First-principles data

Formula & Space group & System & Functional & Remark & Result \\
\hline
a-In-Zn-O (cation ratio In:Zn = 1:5) & - & O atom (bonded to 4 Zn; 3.13 Å from the defect) at an O vacancy (charge +2; the missing O was bonded to 4 Zn; nearest metals Zn at 1.9 Å, Zn at 2.0 Å, Zn at 2.1 Å, Zn at 2.5 Å and Zn at 2.9 Å) & LAK on r2SCAN geometries & such values missed their lab check; a learned potential made the glass & quadrupole coupling C_Q of ¹⁷O -2.01 MHz \\
a-In-Ga-O (cation ratio In:Ga = 1:5) & - & O atom (neighbours Ga at 1.81 Å (which has 4 O), Ga at 1.85 Å (4 O), Ga at 1.97 Å (5 O)), no defects, quench #1 & r2SCAN ΔSCF & not checked against measurements; a learned potential made the glass & core-level O 1s binding-energy shift (relative to its element's mean in the defect-free film) 0.32 eV \\
H-passivated Si(100)-2×1 with each dimer atom bonded to one H & - & reaction Si-H* + MoO2Cl2 → Si-Cl* + MoHO2Cl, slab cell with a surface area of 1.18 nm² & r2SCAN+rVV10 & - & length of the new Si-Cl bond in the product 2.08 Å \\
amorphous Si3N4 with 4.3 NH2 and 4.3 NH per nm² & - & diethyl disulfide adsorbed, 1.16 nm² cell & rev-vdW-DF2//r2SCAN+rVV10 & not checked against measurements; one patch of a glass that a learned potential made; the slab has a lower form & molecular adsorption energy (negative if bound) -0.66 eV \\
a-In–Ga–Zn–O with cation ratio In:Ga:Zn = 4:1:1 & - & O atom (bonded to 3 In; to 4 In without the defect; 3.30 Å from the defect) at an O vacancy holding two H (charge +2; as one H on metal and a hydroxyl; the missing O was bonded to 3 In and 1 Ga; nearest metals In at 2.2 Å, In at 2.2 Å, In at 2.3 Å, Ga at 2.4 Å and In at 3.1 Å) & r²SCAN & such values missed their lab check; a learned potential made the glass & quadrupole coupling C_Q of ¹⁷O 3.10 MHz; field-gradient asymmetry η 0.34 \\
[Cu(H$_2$O)$_4$]⁺(aq) + C$_3$H$_5$NO$_2$S²⁻(aq) ⇌ [Cu(C$_3$H$_5$NO$_2$S)(H$_2$O)]⁻(aq) + 3 H$_2$O & - & ligand, in any protonation state: L-cysteinate & r2SCAN-D4/SMD//B3LYP-D4 with 12 explicit outer waters & the same calculation in ωB97M-V/SMD missed its lab check; the method's mean absolute error on like measurements is 1.9 log units & log10 of the binding constant at 25 °C 15.2 \\
clean strained-Ge (001) surface (2×1, +1.5% in-plane strain) & - & reaction SiH3CH3(g) → SiH2CH3* + H* (dissociative adsorption) at the two atoms of one dimer (bare Ge and bare Ge), lateral cell area of 2.64 nm² & r2SCAN+rVV10 & - & Si-Ge distance at the transition state (a bond that the reaction forms) 2.73 Å; H-Ge distance at the transition state (a bond that the reaction forms) 1.68 Å; Si-H distance at the transition state (a bond that the reaction breaks) 1.78 Å; lower bound on the transition state's imaginary frequency 231 cm-1 \\
Cl overlayer of adatoms on Si-terminated Mo$_3$Si(110) & - & lateral cell area: 1.35 nm² & r2SCAN+rVV10//rev-vdW-DF2 & not checked against measurements; the surface itself rearranges & mean formation energy per adsorbate (10.3 per nm², against Cl2(g)) -1.81 eV; mean formation energy per adsorbate (11.8 per nm², against Cl2(g)) -1.63 eV \\
amorphous In-Ga oxide (In:Ga = 3:1) & - & O atom (bonded to 2 In and 1 Ga; 3.98 Å from the defect) at an O vacancy (charge 0; the missing O was bonded to 1 In and 2 Ga; nearest metals Ga at 2.0 Å, In at 2.0 Å, Ga at 2.7 Å, Ga at 3.2 Å and In at 3.5 Å) & LAK on r2SCAN geometries & such values missed their lab check; a learned potential made the glass & quadrupole coupling C_Q of ¹⁷O -4.23 MHz \\
the reaction SiN(CH3)2* + H* → HN(CH3)2* + Si* on Si-terminated C54-TiSi2(111) & - & - & optB88-vdW//rev-vdW-DF2 & not checked against measurements; the surface itself rearranges & reaction energy (each species adsorbed separately) 0.02 eV \\
monoclinic HfO2(010) between TiN(001) electrodes with 3.7 more O per nm² & - & Hf atom (bonded to 5 O at 1.94 to 2.27 Å and 1 F at 2.20 Å; bonded to the added F; 3.0 Å into the monoclinic HfO2(010) from the electrode's outer plane) at F on O's site (2.0 Å into the monoclinic HfO2(010) from the electrode's outer plane) in a stack & PBEsol ΔSCF on r2SCAN geometries & atoms' shifts narrowly missed their lab check; one small model of the interface; a final state screened by an electron from the metal, up to 1 eV under the poorly screened one; the shift's zero is unsure by a few tenths of an eV; the frozen core made Hf's shifts 21% too large in test molecules & core-level Hf 4f binding-energy shift (relative to the mean line 3 to 5.5 Å from the metal in the monoclinic HfO2(010) without the defect) 0.00 eV; initial-state part of the Hf 4f shift (relative to the mean line 3 to 5.5 Å from the metal in the monoclinic HfO2(010) without the defect) 0.15 eV; final-state (screening) part of the Hf 4f shift (relative to the mean line 3 to 5.5 Å from the metal in the monoclinic HfO2(010) without the defect) -0.15 eV \\
rutile tin(IV) oxide & P4$_2$/mnm & Al at the Sn position, charge state -1 & HSE06 & - & distance from Al to O (the 4 nearest O) 1.96 Å; stretching force constant between Al and O (the 4 nearest O) 1.4 eV/Å²; distance from Al to O (the 5th to 6th nearest O) 1.98 Å; stretching force constant between Al and O (the 5th to 6th nearest O) 0.7 eV/Å² \\
wurtzite ZnO & P63mc & interstitial C, in the lowest form on its migration path & PBEsol & a rival form or path lies close; not checked against measurements & relaxation volume (charge +4, Fermi level at the valence band top) 39.2 Å³; relaxation volume (charge +4, Fermi level at the conduction band bottom) 45.5 Å³ \\
gas-phase dissociative ionization e⁻ + GeMe2(CF3) → GeMe(CF3)⁺ + CH3 + 2 e⁻ & - & - & r2SCAN-D4//ωB97X-D3(BJ) & not checked against measurements & thermochemical threshold energy at 0 K 10.72 eV \\
gallium mononitride & - & Ru at the Ga position, net spin moment: 0 μB for charge +1, 1 μB for charge 0 & HSE06 + one-dimensional multiphonon theory & from an extrapolated curve; other routes probably dominate; such values missed their lab check badly, and real capture can be far faster & direct multiphonon capture cross-section at 300 K (electron capture at charge +1) 4.8e-16 cm²; direct multiphonon capture cross-section at 150 K (electron capture at charge +1) 9.7e-16 cm²; direct multiphonon capture cross-section at 450 K (electron capture at charge +1) 3.1e-16 cm²; direct multiphonon capture coefficient at 300 K (electron capture at charge +1) 1.3e-08 cm³/s; activation energy of the capture cross-section near 300 K (electron capture at charge +1) -0.03 eV \\
InGaZnO$_4$ (amorphous, quench rate = 270 K/ps) & - & O atom (of a hydroxyl; neighbours Ga at 1.97 Å (which has 5 O), In at 2.22 Å (6 O), In at 2.48 Å (6 O); H at 0.978 Å; 0.98 Å from the defect) at an O vacancy holding two H (charge +2; as one H on metal and a hydroxyl; the missing O was bonded to 2 In and 2 Zn; nearest metals Zn at 1.7 Å, Zn at 1.9 Å, In at 2.9 Å, In at 3.4 Å and Ga at 3.5 Å) & HSE06 ΔSCF on r2SCAN geometries & a learned potential made the glass; includes a lasting rearrangement of the glass; without the cell's charged background, about 0.2 eV higher per unit of positive charge & core-level O 1s binding-energy shift (relative to its element's mean in the defect-free film) 1.53 eV \\
amorphous Al2O3 with 7.2 OH per nm² & - & reaction C2H5* + H2 → C2H6 + H* at a full inhibitor layer of iodoethane (bound by EtI + H* → C2H5* + HI; 4.5 per nm²), 1.11 nm² cell, gas at 10 Pa & transition-state theory on optB88-vdW//r2SCAN+rVV10 & r2SCAN+rVV10 missed its lab check on layers' densities and losses; one patch of a glass that a learned potential made; the slab has a lower form; with estimated vibrations & log10 of the rate constant of the reaction from the adsorbed state in s⁻¹ (250 °C) -24.0 \\
amorphous Ga-Zn oxide (Ga:Zn = 5:1) & - & O atom (bonded to 2 Ga and 1 Zn; to 3 Ga without the defect; 3.89 Å from the defect) at interstitial H (charge +1; as a hydroxyl; nearest metals Ga at 2.5 Å, Ga at 2.5 Å, Zn at 2.5 Å, Zn at 2.5 Å and Ga at 2.6 Å) & HSE06 on r2SCAN geometries & such values missed their lab check; a learned potential made the glass; includes a lasting rearrangement of the glass; the sign means little, as η is near 1 & quadrupole coupling C_Q of ¹⁷O -5.10 MHz \\
the reaction AlClI3* → AlI3* + Cl* on Al/Rh-terminated RhAl(110) & - & - & harmonic transition-state theory on optB88-vdW//rev-vdW-DF2 & the same calculation in rev-vdW-DF2 missed its lab check on barriers; only an estimate, as no saddle converged; further bonds break past the saddle & log10 of the forward rate constant in s⁻¹ (200 °C) 6.7; log10 of the forward rate constant in s⁻¹ (300 °C) 7.8; log10 of the forward rate constant in s⁻¹ (400 °C) 8.6; log10 of the backward rate constant in s⁻¹ (300 °C, per site at unit coverages) 4.6 \\
oxygen vacancy in amorphous In–Ga–Zn–O (In:Ga:Zn = 3:2:1) & - & mean of 3 O sites, each with 1 In + 2 Ga nearest neighbours, E$_F$ = CBM, against ½O$_2$ & HSE06 & a learned potential made the glass; not checked against measurements; some of its traps are shallow in r2SCAN, and may ionise in a larger cell & formation energy (charge 0) 3.90 eV \\
Te-doped InAs (F-43m, 6.25% of As sites substituted, 1.1×10²¹ cm⁻³) & - & periodically repeated neutral impurity, at the pure host's r2SCAN+rVV10 lattice constants, SOC not included & HSE06 on r2SCAN geometries & not checked against measurements & Fermi level above the conduction band edge (undoped host with as many electrons in rigid bands) 1.501 eV; density of states at the Fermi level (undoped host with as many electrons in rigid bands) 5e+21 per eV per cm³ \\
gaseous BiCl2⁻ & - & triplet, anion of: bismuth dichloride & ωB97X-D3(BJ) & - & zero-point energy 0.032 eV \\
Ir(111), with a quarter layer of O in fcc hollows (2×2) & - & surface O atom (bonded to H and Ir, and to Si of the adsorbate; donating an H bond to Cl; 1.0 Å above the adsorbate-free surface's top heavy atom) beside reacted SiHCl3 (split into Cl2Si (on Ir and O), H (on O) and Cl (on Ir)), coverage 0.98 per nm² & r2SCAN+rVV10 & other products may be lower & bond length O-H 0.99 Å; bond length O-Ir 2.29 Å; bond length O-Si (to the adsorbate) 1.70 Å; hydrogen-bond length from H to its acceptor (donated to Cl) 2.10 Å \\
adsorbed SiCl$_3$F on Si-terminated tetragonal MoSi$_2$(112) & - & - & r2SCAN+rVV10//rev-vdW-DF2 & the same calculation in rev-vdW-DF2 missed its lab check on binding energies & harmonic free energy of adsorption at 10 Pa (200 °C) 0.81 eV; harmonic free energy of adsorption at 10 Pa (300 °C) 1.04 eV; harmonic free energy of adsorption at 10 Pa (400 °C) 1.28 eV \\
gaseous AlHF & - & name: fluorohydridoaluminium & CCSD(T)//ωB97X-D3(BJ) & - & adiabatic ionization energy 7.71 eV \\
4H-carborundum & - & H–Mg complex ($\mathrm{H_{i}}$–$\mathrm{Mg_{Si}}$), 4H polytype, charge +1, spin 1, on the quasi-cubic site of Si, about Cs symmetry, nucleus: Si with 4 C at 1.85 to 1.90 Å, 3.74 Å from the atom with the most spin & r2SCAN on HSE06 geometries & the isotropic part lacks core polarization & isotropic ²⁹Si hyperfine coupling a 9.84 MHz; axial ²⁹Si hyperfine coupling b (A∥ = a + 2b) 0.22 MHz \\
hydrogenated a-SiCN containing 21 atom % H (Si$_{46}$N$_{32}$C$_{26}$H$_{28}$ supercell) & - & reaction Si-N + H2O → Si-OH + H-N of one molecule with one Si-N bond, at one 1.81 Å bond picked as typical, with the attacked Si bonded to 3 N and 1 C, and the leaving N to 3 Si at angles of 113° and 121° to the bond, before the molecule comes & r2SCAN+rVV10 & the glass is a bond-switching model & Bader charge of the attacked Si 3.02 e; Bader charge of the leaving N -2.28 e \\
bare (110) face of molybdenum & - & reaction C6H6N* + H2O → aniline + OH* at a full inhibitor layer of aniline (bound by aniline → C6H6N* + ½ H2; 2.6 per nm²), 1.54 nm² supercell, gas pressure 10 Pa & transition-state theory on rev-vdW-DF2//r2SCAN+rVV10 & r2SCAN+rVV10 missed its lab check on layers' densities and losses; the loss may only thin the layer & log10 of the net rate per site in s⁻¹, ignoring competing reactions (150 °C) -15.4; log10 of the net rate per site in s⁻¹, ignoring competing reactions (250 °C) -11.0; log10 of the net rate per site in s⁻¹, ignoring competing reactions (350 °C) -8.5; log10 of the net rate per site in s⁻¹, ignoring competing reactions (450 °C) -7.2 \\
bare W(110) & - & MoCl5 adsorbed on a full inhibitor layer of (dimethylamino)trimethylsilane (bound by SiMe3(NMe2) → SiC5H14N* + ½ H2; 2.0 per nm²), less one molecule per cell,, 1.48 nm² cell, gas at 10 Pa & transition-state theory on rev-vdW-DF2//r2SCAN+rVV10 & not checked against measurements; with estimated vibrations & log10 of the equilibrium fractional coverage by the intact molecule, ignoring reactions (400 °C) 0.0 \\
a-In–Ga–Zn–O with cation ratio In:Ga:Zn = 1:4:1 & - & Ga atom (bonded to 4 O; 3.34 Å from the defect) at an O vacancy holding one H (charge +1; as H on metal; the missing O was bonded to 1 In and 2 Ga; nearest metals Ga at 1.9 Å, In at 2.5 Å, Ga at 2.9 Å, Ga at 2.9 Å and Ga at 3.3 Å) & HSE06 on r2SCAN geometries & such values missed their lab check; a learned potential made the glass & quadrupole coupling C_Q of ⁷¹Ga 16.4 MHz \\
titanium vacancy in amorphous Ti$_{35}$Al$_{15}$N$_{50}$ & - & arithmetic mean over sites & r²SCAN & not checked against measurements; a learned potential made the glass; sites were chosen for an easy hop of the host's atom & formation energy (against bulk Ti) 3.04 eV \\
dehydrated amorphous SiO$_2$ with strained, exposed Si sites and 1.4 free OH/nm² & - & Hf atom (bonded to O and 11 C, and to O of the surface) of intact adsorbed Hf(MeCp)2Me(OMe), adsorbed at an areal density of 0.69/nm² & r2SCAN ΔSCF on r2SCAN+rVV10 geometries & its lab check passed, but had no case like this; one small patch, and a learned potential made the glass; the surface is metastable, as it has a lower form; its calibration, in a metal, may not carry over; less sure for a transition metal in a compound & core-level Hf 4f7/2 binding energy (from the vacuum level of the adsorbate-free surface, calibrated to one measured line) 21.31 eV \\